Computed values

An In atom (neighbours O at 2.09, 2.13, 2.14, 2.15 and 2.30 Å; nearest metal Ga at 3.18 Å; 4.09 Å from the defect) at an O vacancy (charge +1; the missing O was bonded to 1 In and 2 Ga; nearest metals Ga at 1.7 Å, In at 2.1 Å, Ga at 2.6 Å, Ga at 2.6 Å and Ga at 3.4 Å) in amorphous oxide with a metal composition of In:Ga:Zn = 2:3:1 was studied in DFT-r2SCAN (remark: a learned potential made the glass; this form is never the stable one in HSE06), where its integrated s spin density within the atom's PAW sphere equals 0.001 electrons, its l = 1 projected spin population in the atom's PAW augmentation sphere equals 0.000 electrons and its local d spin magnetization in the PAW sphere equals 0.000 electrons. Within HSE06-D3(BJ)//r²SCAN+rVV10, HfCl4 adsorbed on a full inhibitor layer of (dimethylamino)trimethylsilane (bound by SiMe3(NMe2) + H* → SiC3H9* + C2H7N; 3.9 per nm²) on amorphous Ta2O5 film surface with an areal OH density of 4.7/nm² (A = 1.27 nm² per cell) (remark: not checked against measurements; one patch of a glass that a learned potential made; the slab has a lower form) is found to have an adsorption energy of the intact molecule, negative when bound of -0.57 eV. Within DFT-PBEsol, orthorhombic perovskite yttrium scandate is found to have a static dielectric constant κ (at 0 K) of 27.4. Within ωB97M(2)//PBE0-D3(BJ), the gas-phase reaction Ni(vtms)(CO)3 → Ni(CO)3 + SiMe3(vinyl) (vtms: vinyltrimethylsilane) (remark: this method missed its lab check) is found to have a BDE_298 of 126.0 kJ/mol. Within DFT-r2SCAN, an O vacancy with added F near the interface of SiO2 on the polar faces of GaN (SiO2/GaN interface #1 (Ga-polar, (0001)), 0.7 Å on the amorphous SiO2 side) (remark: one site in one model; one charge is only metastable; the same calculation in HSE06 missed its lab check) is found to have an E_t − E_v (0/-1), GaN of 2.87 eV. A Sc substitutional on Ga in wurtzite gallium nitride [#186] (charge-state-specific ground-state geometry) was studied in DFT-HSE06 (remark: not checked against measurements), where its relaxation volume in charge state 0 equals 5.6 Å^3, its biaxial strain coefficient of the formation energy, (001) plane, tensile strain positive, charge state q = 0 equals -134 meV/% and its ∂E_form/∂ε for [100] uniaxial loading with free lateral relaxation, tensile strain positive, charge 0 equals -45 meV/%. Within scalar-relativistic CCSD(T), an isolated pair of neutral Ca and Cr atoms (lowest electronic state found, relative to the separate atoms) (remark: not checked against measurements) is found to have a potential energy of interaction with the atoms 2 Å apart of 2.417 eV, a potential energy of interaction with the atoms 2.2 Å apart of 1.180 eV, a potential energy of interaction with the atoms 2.4 Å apart of 0.395 eV and a potential energy of interaction with the atoms 2.6 Å apart of -0.069 eV. S_Ru in Ru(10-10) (site depth 3.0 Å) was studied in RPBE on rescaled rev-vdW-DF2 geometries (remark: the same calculation in rev-vdW-DF2 missed its lab check on pure metals), where its energy to replace one ruthenium atom with sulfur, using gaseous H2S minus H2 as the source and solid ruthenium as the sink equals 2.38 eV and its E_segr from a like site at 4.6 Å depth to this site (negative if exothermic) equals -0.02 eV. Within r²SCAN+rVV10, one iridium atom on free-standing monolayer 1H-WSe2 with oxygen in place of one selenium of the upper face (remark: not checked against measurements; the saddle is unconfirmed; a trap on the path costs more to leave; from below, a trap on the path costs more to leave) is found to have an out-of-plane diffusion barrier across the sheet from the top side, from the landing site of 1.33 eV and an out-of-plane diffusion barrier across the sheet from the bottom side, from the landing site of 1.59 eV. A Xe atom (no bond to the surface) of reacted XeF2 (split into Xe (with no bond to the surface) and 2 × F (on Si)) on amorphous Si3N4 with 4.3 NH2 and 4.3 NH per nm² (coverage 0.86 per nm²) was studied in r²SCAN+rVV10 (remark: one small patch, and a learned potential made the glass; the surface is metastable, as it has a lower form; other products may be lower), where its height h above the top non-H atom of the adsorbate-free slab equals 2.3 Å. An oxygen divacancy in hexagonal lanthanum oxide [#164] (charge -3, spin 3/2, on the O site with 4 La at a mean 2.39 Å and the O site with 4 La at a mean 2.39 Å, about C2h symmetry, nucleus: O with 4 La at 2.33 to 2.44 Å, 4.6 Å from the atom with the most spin, mean of 4 alike) was studied in r²SCAN on HSE06 geometries (remark: the ground state is unsure; in a test radical the isotropic part was over 25% off the all-electron value), where its ¹⁷O hyperfine coupling (A_xx + A_yy + A_zz)/3 equals -0.72 MHz and its ¹⁷O axial hyperfine parameter b with A∥ = a + 2b equals -0.70 MHz. Within ωB97M(2)//PBE0-D3(BJ), the gas-phase reaction SnMe3(O2CH) → SnHMe3 + CO2 (remark: not checked against measurements) is found to have a Δ‡H at 298 K (one step) of 170.2 kJ/mol. An O atom (bonded to 2 In and 1 Zn at 1.92 to 2.06 Å) in amorphous oxide with a metal composition of In:Ga:Zn = 1:3:2 (sample 4, generated by quenching, no defect introduced) was studied in DFT-r2SCAN (remark: such values missed their lab check; a learned potential made the glass), where its ¹⁷O quadrupolar coupling constant C_Q equals 6.19 MHz and its asymmetry parameter of the nuclear quadrupole interaction equals 0.41. An In atom (neighbours O at 2.05, 2.06, 2.19, 2.25 and 2.31 Å; nearest metal In at 3.20 Å; 2.76 Å from the defect) at interstitial H (charge +1; as a hydroxyl; nearest metals In at 2.8 Å, In at 2.8 Å, Ga at 2.8 Å, In at 2.9 Å and Ga at 2.9 Å) in amorphous InGaZnO4 of low density (4.75 g/cm³) was studied in HSE06 ΔSCF on r²SCAN geometries (remark: not checked against measurements; a learned potential made the glass; without the cell's charged background, about 0.2 eV higher per unit of positive charge), where its E_B(In 3d) − ⟨E_B(In 3d, defect-free film)⟩ equals 0.65 eV. A C atom (in C7H18NSi, which has no bond to the surface; bonded to 2 H and 2 C; one of 2 alike) of reacted trimethyl(pyrrolidino)silane (turned into C7H18NSi (with H from the slab, with no bond to the surface)) on amorphous SiO2 with 4.1 OH per nm² (coverage 0.69 per nm²) was studied in r²SCAN on r²SCAN+rVV10 geometries (remark: one small patch, and a learned potential made the glass; the surface is metastable, as it has a lower form; other products may be lower), where its Bader atomic charge q(C) in the electronic ground state equals 0.03 e, its QTAIM charge of C in the presence of the core hole, including the hole's charge equals -1.07 e and its screening electrons gained by the adsorbate with the core hole (Bader count, which overstates charge transfer) equals 0.06. Within transition-state theory on r²SCAN+rVV10 (no better than guessing on published processes), the initial uptake of MoCl5 after the inhibitor butanal (100 Pa; a layer with a one-molecule gap in each cell wherever it stays) on bare Mo(110) versus amorphous Si3N4 with 4.3 NH2 and 4.3 NH per nm² (precursor at 10 Pa) (remark: this method missed its lab check on sticking probabilities; first steps on ideal surfaces, not a film's selectivity; one patch of a glass that a learned potential made; the limits are for a further step that takes 1 s or no time; the slab has a lower form; this approach missed its lab check on selectivity; uptake on Mo(110) is rough; uptake on Si3N4 may be too high) is found to have a log10 uptake-rate ratio, Mo(110) over Si3N4, at 550 °C (lower bound) of -0.9 and an upper limit of log10(R_Mo(110)/R_Si3N4) for uptake at 550 °C of 0.5. gaseous PS (name: phosphorus monosulfide) was studied in PBE0-D3(BJ)//ωB97X-D3(BJ) (remark: not checked against measurements), where its vertical ionization energy equals 8.18 eV, its adiabatic ionization energy (AIE) equals 8.11 eV, its vertical first electron affinity equals 1.47 eV, its EA_ad equals 1.65 eV and its anion vertical electron detachment energy (VEDE) equals 1.77 eV. Within ωB97M-V//ωB97X-D3(BJ), gaseous [AlH3]2 (name: aluminium trihydride dimer) is found to have an energy change on structural relaxation of the cation after vertical ionization of -1.40 eV. OSiO* dissociation to SiO* + O* on the IrAl(110) surface exposing both Al and Ir was studied in rev-vdW-DF2, where its TS Si···O distance (bond cleavage) equals 2.85 Å, its magnitude of the imaginary frequency at the transition state in the rigid-slab approximation equals 131 cm^-1, its net charge on the adsorbate at the saddle point (Bader partitioning) equals -1.83 e and its ZPVE correction to the forward barrier height equals -0.06 eV. A tin–oxygen divacancy in rutile tin dioxide (charge -1, spin 1/2, about C1 symmetry, nucleus: Sn with 6 O at 1.97 to 2.10 Å, 5.04 Å from the atom with the most spin) was studied in DFT-HSE06 (remark: the isotropic part lacks core polarization), where its tin-119 hyperfine tensor eigenvalue with the smallest absolute value equals 10.4 MHz, its intermediate-magnitude principal component of the tin-119 hyperfine interaction equals 12.9 MHz and its largest-magnitude ¹¹⁹Sn A-tensor principal component equals 13.0 MHz. Within r²SCAN with HSE06 band edges + a hydrogenic model with r²SCAN's band mass, a H substitutional on N in tantalum(V) nitride [#63] (occupying 8f with 3 Ta neighbours averaging 2.01 Å, H at -0.71 eV and N at -1.02 eV relative to the elemental phases) (remark: not checked against measurements) is found to have an energy of formation for net charge +1 with the electron chemical potential at the VBM of 0.22 eV and an energy of formation for net charge 0 with the electron chemical potential at the VBM of 2.49 eV. Al on Si's site next to Au on Si's site in diamond cubic Si [Fd-3m] (net spin 1 μB at charge +1 and 2 μB at charge 0) was studied in DFT-HSE06 (remark: the spin is unsure), where its mass-weighted atomic displacement between the relaxed +1 and 0 charge states equals 1.70 amu^½ Å and its maximum ionic displacement between the +1 and 0 charge states equals 0.08 Å. Within DFT-r2SCAN, a Zn atom (neighbours O at 1.91, 1.94, 2.06 and 2.10 Å; nearest metal Zn at 2.77 Å; 3.77 Å from the defect) at interstitial H (charge +1; as a hydroxyl; nearest metals Ga at 2.5 Å, Ga at 2.5 Å, In at 2.6 Å, Ga at 2.9 Å and Ga at 3.3 Å) in amorphous oxide with a metal composition of In:Ga:Zn = 1:2:1 (remark: such values missed their lab check; a learned potential made the glass) is found to have a zinc-67 quadrupolar coupling C_Q of -30.1 MHz and an asymmetry parameter of the nuclear quadrupole interaction of 0.69. A C atom (bonded to 3 H and O) of intact adsorbed SiMe3(OMe) on bare NiSi (010) substrate (Pnma axes, b < a, c) (θ = 0.89 nm⁻²) was studied in r²SCAN+rVV10 (remark: the thin slab distorts; the surface is metastable, as it has a lower form), where its C-H bond distance equals 1.09 Å, its C-O bond distance equals 1.46 Å and its height h above the top non-H atom of the adsorbate-free slab equals 2.3 Å. SiHF on Si-terminated NiSi2(111) was studied in rev-vdW-DF2, where its adsorbate net charge from Bader charge analysis equals 0.04 e, its change in work function due to adsorption of one adsorbate per 1.15 nm² equals 0.29 eV and its wavenumber of the stiffest harmonic adsorbate mode equals 2100 cm^-1. the 45° (-3 0 -1)/(5 -3 4) asymmetric grain boundary in C11b MoSi2 was studied in r²SCAN + Landauer transport (remark: this method missed its lab check on pure metals' clean boundaries; sensitive to the cell, as the crystal has few channels; a form of nearly equal energy has another resistance), where its RA equals 31.3 fΩ m², its mean probability of electron backscattering into the (-3 0 -1) grain for incidence from that grain equals 77.8 %, its mean probability of electron backscattering into the (5 -3 4) grain for incidence from that grain equals 79.3 % and its Landauer–Büttiker conductance per unit area equals 0.02513 ×10¹⁵ S/m². Within optB88-vdW on rev-vdW-DF2 geometries, an ordered monolayer of the phosphonic acid C12H27O3P (R-PO(OH)2 → RPO3H* + H*, R = dodecyl, H* on a surface anion) on bare wurtzite ZnO(10-10) (coverage 2.39 molecules nm⁻², 2 per surface cell) (remark: this kind of calculation missed its lab check; such changes were mostly too negative) is found to have a Φ_coated − Φ_uncoated (step in E_vac at zero band bending) of -0.46 eV. surface decomposition of SiBr3* to SiBr2* + Br* on the Si termination of NbSi2(10-12) was studied in optB88-vdW//rev-vdW-DF2 (remark: the same calculation in rev-vdW-DF2 missed its lab check; no saddle was found on the path), where its activation energy along the proposed path, from the adsorbed reactant equals 0.11 eV. Within r²SCAN on r²SCAN+rVV10 geometries, an N atom (bonded to 2 C and Ti) of intact adsorbed Ti(NMe2)4 on bare MgO(100) surface (θ = 0.71 nm⁻²) is found to have a Bader atomic charge q(N) in the electronic ground state of -1.22 e, a QTAIM charge of N in the presence of the core hole, including the hole's charge of -1.19 e and a screening electrons gained by the adsorbate with the core hole (Bader count, which overstates charge transfer) of 0.17. Within PBE0-D3(BJ), gaseous NbCl4(NHMe) is found to have a dipole moment of 3.27 D, a highest occupied molecular orbital (HOMO) energy of -8.26 eV, a computed ΔE_HOMO-LUMO of 4.42 eV, an E_ZPVE of 155.6 kJ/mol, a standard molar entropy at 298 K of 449 J/(mol K) and a harmonic frequency of the mode with the highest IR intensity of 395 cm^-1. Within DFT-HSE06, cerium-doped Hf0.5Zr0.5O2, monoclinic P21/c polymorph, 3.12% cation-site doping (no applied stress, one SQS realization with cell contents Zr16Hf15CeO64) (remark: not checked against measurements) is found to have a shortest axis of the pseudocubic unit cell of 5.153 Å, an intermediate pseudocubic lattice parameter of 5.194 Å and a pseudocubic long-axis length of 5.327 Å. the reaction CH3* → CH2* + H* on Ir(111) was studied in r²SCAN+rVV10//rev-vdW-DF2 (remark: not checked against measurements), where its reaction energy for separately adsorbed reactants and products equals -0.17 eV.